First-principles data

According to optB88-vdW//rev-vdW-DF2, the elementary step CH3CH2OH* → CH2CH2OH* + H* on CH2CHCH2-covered Ru(0001) with 2.9 preadsorbed CH2CHCH2 per nm² (slab cell with a surface area of 1.02 nm²) (remark: the same calculation in rev-vdW-DF2 missed its lab check on clean surfaces' barriers; any barrier to entering the layer is left out) has an energy of the transition state relative to the gas-phase reactant of 0.26 eV.

According to RPBE//rev-vdW-DF2, the reaction IrF6* → IrF5* + F* on Ir(211) precovered with 7.3 NH per nm² (1.09 nm² cell) (remark: the layer rearranges into a higher form than its reference, and a lower one may exist) has an energy of the transition state relative to the gas-phase reactant of -0.59 eV.

According to RPBE//rev-vdW-DF2, the reaction Mo(PhMe)2* → Mo(cyclo[C(CH2)CHCHCHCHCH])(PhMe)* + H* on Mo(110) precovered with 9.1 CO per nm² (slab cell with a surface area of 1.75 nm²) (remark: any barrier to entering the layer is left out) has an energy of the transition state relative to the gas-phase reactant of 1.68 eV.